First-principles data

crystal & case & functional & remark & result \\
\hline
one helium atom introduced into the amorphous Ta36Si14N50 structure & in one cell, at the highest saddle of the easiest endless path, with nearby atoms Si 1.85, N 1.93, N 2.03, Si 2.11, Ta 2.63, Ta 2.69 Å away, without zero-point energy & r2SCAN & not checked against measurements; for H in metallic glasses such barriers are mostly above the measured ones; a learned potential made the glass & Ea,perm per atom (He gas reference) 2.72 eV \\
Zr_Ti in Al3Ti(110) (Al-terminated, site depth 4.0 Å) & - & RPBE on rescaled rev-vdW-DF2 geometries & the same calculation in rev-vdW-DF2 missed its lab check on pure metals & energy to replace one titanium atom with zirconium using the elemental solids as reservoirs -0.12 eV \\